Calculated properties

Calculations on a Zn atom (bonded to 4 O; 2.48 Å from the defect) at interstitial H (charge +1; as a hydroxyl; nearest metals Zn at 2.4 Å, Zn at 2.5 Å, Ga at 2.6 Å, In at 2.8 Å and Zn at 2.8 Å) in amorphous InGaZnO4 (cooled at 270 K/ps) with HSE06 on r²SCAN geometries (remark: such values missed their lab check; a learned potential made the glass; includes a lasting rearrangement of the glass; the sign means little, as η is near 1) yield a ⁶⁷Zn C_Q of -15.3 MHz.